Calculated properties

Q: What does LAK on r2SCAN geometries give for an O atom (bonded to 3 Ga; 2.76 Å from the defect) at an O vacancy holding one H (charge -1; as H on metal; the missing O was bonded to 3 Ga; nearest metals Ga at 1.7 Å, Ga at 1.9 Å, Ga at 2.1 Å, Ga at 3.1 Å and Ga at 3.3 Å) in am-Ga2O3 (remark: such values missed their lab check; a learned potential made the glass; metals trap two of the electrons; includes a lasting rearrangement of the glass)?
A: The ¹⁷O C_Q is 4.06 MHz.

Q: What does RPBE//rev-vdW-DF2 give for the reaction SiH2Cl2* → SiHCl2* + H* on Si-terminated C54-TiSi2(111) precovered with 10.3 CH3 per nm² (1.36 nm² cell) (remark: the surface itself rearranges; the layer rearranges into a lower form than its reference; an adsorbed state may be short-lived; the layer has a lower arrangement that the search missed; counts from the reactant's rearranged layer; may include a further rebuilding of the surface; the barrier may be too low, as DFT didn't follow the whole path; the reactant is unbound in this method, so this means little)?
A: The activation barrier relative to the adsorbed reactant is 2.44 eV.

Task: estimate the r2SCAN molecular dynamics result for the recoil ejection of MoF from the surface of initially adsorbate-free Mo(110) slab with F added at an areal density of 4.8 nm⁻² (kick along the outward normal to the group MoF as a whole with ligands that it shared with its neighbours, which has 10 Mo-Mo, 1 Mo-F and 2 F-Mo bonds to the surface and whose Mo lies 1.37 Å below the highest atom, 0.84 nm² cell at 0 K, one trajectory after a recoil of 9.81 eV).
Answer: force on MoF at 145.31 fs (positive back toward the surface) 1.29 eV/Å, force on MoF at 187.81 fs (positive back toward the surface) 0.80 eV/Å and force on MoF at 253.19 fs (positive back toward the surface) 0.24 eV/Å

Task: estimate the r2SCAN+rVV10 result for polar orthorhombic (Pca21) HfO2 with Gd on 6.25% of the cation sites and compensating vacancies on 1.56% of the O sites ((111) film at +2% biaxial strain, one quasi-random Hf30Gd2O63 cell, uniform polarization reversal through the tetragonal structure) (remark: the tetragonal structure is no minimum here, so the path may pass by others).
Answer: average displacement of the anions with respect to the cations 0.494 angstrom and mean effective charge of an anion over its switching displacement -1.93 e

Task: estimate the r2SCAN result for a Zn atom (bonded to 4 O; 3.71 Å from the defect) at an O vacancy with one H 3.4 Å away (charge -1; as H on metal; the missing O was bonded to 3 In and 1 Zn; the metals nearest to the vacant site are In at 1.7 Å, In at 2.0 Å, In at 2.4 Å, In at 2.5 Å and Zn at 3.7 Å) in amorphous indium-zinc oxide (5:1 In:Zn) (remark: such values missed their lab check; a learned potential made the glass; the structure isn't a minimum in HSE06; it may ionize in a larger cell; metals trap two of the electrons, and in HSE06 such forms are almost never as stable as charge +1).
Answer: ⁶⁷Zn NQCC (C_Q) 17.2 MHz and electric-field-gradient (EFG) asymmetry η 0.52

Task: estimate the HSE06 result for N on O's site next to Y on Hf's site in monoclinic HfO2 (P21/c) (charge -1, spin 1/2, on the O site with 4 Hf at a mean 2.20 Å, about C1 symmetry, nucleus: Y with 6 O at 2.14 to 2.32 Å and 1 N at 2.45 Å, part of the defect, 2.45 Å from the atom with the most spin) (remark: this charge is never the stable one; the isotropic part lacks core polarization).
Answer: A_iso(⁸⁹Y) -17.0 MHz and ⁸⁹Y uniaxial hyperfine constant (A∥ − a_iso)/2 -6.01 MHz

Q: What does rev-vdW-DF2 give for the reaction SiF* → F* + Si* on Si-terminated NbSi2(10-12) precovered with 13.7 Si per nm² (1.53 nm² cell) (remark: this method missed its lab check on clean surfaces' barriers; the layer has a lower arrangement that the search missed; the surface itself rearranges)?
A: The transition-state destabilisation relative to the clean surface, both energies referenced to the gas (positive = less stable) is -0.26 eV.

Task: estimate the r2SCAN result for the substitutional Mn-Ru pair (both on Cu sites) in Cu (Fm-3m, cubic) (108-site supercell, 3.57 Å apart, on lattice sites 3.57 Å apart, sharing 4 host neighbours).
Answer: local magnetic moment on Mn 3.94 μB and local magnetic moment on Ru 0.12 μB

Task: estimate the r2SCAN result for oxygen vacancy near the SiO2/GaN(1-100) interface (4.5 Å into the amorphous SiO2 from interface 1, at a site bonded to 2 Si) (remark: one site in one model; one charge is only metastable; the same calculation in HSE06 missed its lab check).
Answer: (+1/0) charge transition level above the VBM of GaN -0.08 eV

Task: estimate the HSE06 result for an Ir dopant on a Pb site in B1 PbS (with the pure elements as reservoirs) (remark: a hybrid suits this metal reservoir poorly; not checked against measurements).
Answer: formation energy with the Fermi level at midgap 1.73 eV, thermodynamically stable charge state at E_F = E_VBM + E_g/2 1 e and defect formation energy ΔH_D,q (q = +1, E_F = E_V) 1.33 eV

Task: estimate the RPBE + a Boltzmann size-effect model result for TiRuP (P-62m, hexagonal) ((10-11) top surface, current along [-12-10], single crystal with fully diffuse surfaces) (remark: not checked against measurements; its bulk resistivity comes from a calculation that missed its lab check; the phonons aren't converged; the lattice has imaginary phonons at 295 K in one or more functionals; the mean free path is too short for Boltzmann transport to be reliable).
Answer: resistivity of a 5 nm wide square wire at 295 K 864 μΩ·cm, resistivity of a 10 nm wide square wire at 295 K 831 μΩ·cm and resistivity of a 20 nm wide square wire at 295 K 815 μΩ·cm

Q: What does r2SCAN+rVV10 give for a 6-atom Co cluster on β-Si3N4(10-10) with 4.5 NH2 and 4.5 NH per nm² (lowest form found, unreacted with the surface) (remark: this method missed its lab check; may include a change of the surface itself; an atom lies within the surface)?
A: The energy released per atom when isolated adatoms aggregate into the cluster (positive if exothermic) is 1.53 eV.

Task: estimate the HSE06 result for Co on Ge's site in α-quartz GeO2 (P3121) (remark: this method missed its lab check on levels).
Answer: zero-phonon line (ZPL) for electron capture at q = 0 2.82 eV, reorganization energy for electron capture by the q = 0 defect 0.92 eV, average phonon energy for electron capture in charge state 0 93 meV, Huang–Rhys factor S (lower bound, electron capture, q = 0) 9.8, classical ΔE_b for nonradiative electron capture at charge 0 1.00 eV and luminescence band maximum for radiative capture of an electron by the defect with charge 0 1.91 eV

Task: estimate the r2SCAN+rVV10 result for a Ga dangling bond (backed by three N) near the interface of SiO2 on the polar faces of Al0.25Ga0.75N (0.6 Å into the Al0.25Ga0.75N from interface 1, the metal face, (0001), of Al0.25Ga0.75N against SiO2, total charge 0, reaction: among the atoms of Ga• + HF, a step that breaks F-H and forms Al-F and O-H) (remark: one path at one site in one model; a more direct path may be much lower; an end point may not be fully relaxed; a doubtful saddle; no saddle lies above both ends; more than one step, with one saddle converged; the path dips below its end; not checked against measurements).
Answer: reverse barrier 1.07 eV

Q: What does r2SCAN+rVV10 give for the reaction Si-O + HCl → Si-Cl + H-O of one molecule with one Si-O bond in La2Si2O7 in non-crystalline form (at one 1.69 Å bond picked as typical, with the attacked Si bonded to 4 O, and the leaving O to 2 Si and 1 La at angles of 90° and 135° to the bond, at the transition state) (remark: a learned potential made the glass; other bonds change too; the highest of 3 saddles; leaves out any barrier to the bond's final parting)?
A: The atoms-in-molecules (AIM) charge on the Si undergoing attack is 3.21 e, the net Bader charge on the departing O is -1.64 e, the partial charge (Bader) on the molecule's Cl is -0.36 e and the Bader effective charge of the H atom that undergoes transfer is 0.36 e.

Task: estimate the r2SCAN+rVV10 result for a single silicon atom on the (0001) face of magnesium (remark: not checked against measurements).
Answer: adsorption energy referenced to the isolated gas-phase atom (negative if bound) -3.315 eV

Task: estimate the r2SCAN result for heavily doped GaP (F-43m) with 1.56% substitution of P by C ([C] = 3.9×10²⁰ cm⁻³) (periodic array of neutral dopants, at the undoped r2SCAN lattice, no spin-orbit coupling) (remark: not checked against measurements).
Answer: E_V − E_F 0.134 eV and E_CBM − E_F 1.984 eV

Task: estimate the PBEsol on HSE06 geometries result for an O vacancy (charge 0; 2.6 Å into the amorphous GeO2 from the interface; nearest its centre are Ge at 1.5 Å, Ge at 1.6 Å and O at 2.5 Å) in a stack of GeO2-covered Ge(001) (remark: atoms' shifts narrowly missed their lab check; one small model of the interface).
Answer: initial-state Ge 2p core-level shift (CLS) in binding energy due to the defect for a single atom at 3.7 Å from its centre (lower in value of 2 inequivalent sites there) -0.01 eV, initial-state Ge 2p core-level shift (CLS) in binding energy due to the defect for a single atom at 3.7 Å from its centre (higher in value of 2 inequivalent sites there) 0.15 eV and defect-induced Ge 2p BE shift in the initial-state approximation (one atom, 4.0 Å from the defect center) 0.04 eV

Q: What does r2SCAN on r2SCAN+rVV10 geometries give for a C atom (bonded to 3 H and C; C-C 1.49 Å) of intact adsorbed acetylacetone (enol) on fluorinated anatase TiO2(101), with 5.2 terminal F and 5.2 bridging F per nm² (coverage 0.86 per nm²) (remark: a bond of the surface opens)?
A: The C Bader charge (ground state) is 0.00 e, the final-state Bader charge of C, including the core-hole charge is -1.12 e and the number of electrons gained by the adsorbate on core-hole formation from Bader analysis, which overestimates the charge transfer is 0.14.

Q: What does r2SCAN+rVV10 give for one triplet O2 molecule in Y2Si2O7 in non-crystalline form (at one cell's bottleneck, in a ring of 2 Y, 4 Si and 6 O atoms, centred 1.34 Å from the nearest atom of the undisturbed glass, closest contact O to O 2.39 Å) (remark: a learned potential made the glass; bonds of the glass change; the search can miss sites where the gas takes an electron or reacts; a lower path may be missing)?
A: The length of the activated jump is 2.0 angstrom, the largest net host-atom displacement for the hop across the barrier is 1.3 angstrom, the single-jump E_a from the less stable side (coarser settings) is 0.03 eV and the activation energy for that single hop out of the deeper well (coarser computational settings) is 0.97 eV.

Task: estimate the transition-state theory on r2SCAN+rVV10 result for the reaction Ga(CH3)3(g) → Ga(CH3)2* + CH3* (dissociative adsorption) at the two atoms of one dimer (bare As and bare As) on clean β2(2×4) reconstruction of InAs(001) (the dimer is a top one, 2.96 nm² cell) (remark: this method missed its lab check on barriers).
Answer: log10(rate/s⁻¹) per free site from the gas at 1 Torr, 400 °C -3.8, log10(rate/s⁻¹) per free site from the gas at 1 Torr, 550 °C -2.9, log10(rate/s⁻¹) per free site from the gas at 1 Torr, 700 °C -2.3, base-10 logarithm of the rate constant (s⁻¹) at 400 °C, with the adsorbed state as the initial state 3.7, base-10 logarithm of the rate constant (s⁻¹) at 550 °C, with the adsorbed state as the initial state 5.4 and base-10 logarithm of the rate constant (s⁻¹) at 700 °C, with the adsorbed state as the initial state 6.6

Task: estimate the CCSD(T)//ωB97X-D3(BJ) result for the gas-phase dissociation MgCpCl → MgCp + Cl (remark: not checked against measurements).
Answer: bond dissociation energy at 0 K 4.87 eV

Task: estimate the DLPNO-CCSD(T)/CBS//B3LYP-D4 plus ωB97M-V/SMD solvation result for the aqueous cleavage of the Si-Si bond of SiH2(SiH3)-SiH3 (a cluster model of silicon) by OH⁻ (no further explicit waters, etchant at 1 mol/L, associative path) (remark: this method missed its lab check; no saddle was found, so a constrained structure stands in for it; with so few waters the separated reactants lie too high, so the etchant seems too reactive).
Answer: Gibbs free energy ΔG at 25 °C of the second transition state, in which the Si–Si bond breaks, referenced to infinitely separated reactants 3.4 kJ mol⁻¹

Task: estimate the binary-encounter-Bethe (BEB) theory on G0W0 levels//ωB97X-D3(BJ) result for gaseous Ir(MeCp)2 (name: bis(methylcyclopentadienyl)iridium) (remark: not checked against measurements).
Answer: total electron ionization cross section at 50 eV 39.2 Å², total electron ionization cross section at 70 eV 40.5 Å², total electron ionization cross section at 100 eV 38.8 Å², total electron ionization cross section at 200 eV 30.3 Å², total electron ionization cross section at 500 eV 17.6 Å² and total electron ionization cross section at 1000 eV 10.6 Å²